Simulation summary

Q: What does PBE0-D3(BJ)/SMD//B3LYP-D4 give for GeH2(OH)–SiH3 + H2O (aqueous Ge–Si cleavage assisted by NH3, SiGe cluster model) (direct reaction in 1 M etchant without forming an adduct, 3 extra explicit solvent waters) (remark: this method missed its lab check)?
A: The Gibbs energy of the reactant complex relative to the separated reactants (25 °C) is 18.3 kJ/mol, the Gibbs energy of the first transition state relative to the separated reactants (Ge-O forms, Ge-Si breaks and H transfer, 25 °C) is 122.4 kJ/mol, the Gibbs energy of the intermediate relative to the separated reactants (with the bond broken and a new group on the center, 25 °C) is 104.1 kJ/mol, the Gibbs energy of the second transition state relative to the separated reactants (H transfer, 25 °C) is 114.1 kJ/mol and the Gibbs energy of the product complex relative to the separated reactants (25 °C) is 9.5 kJ/mol.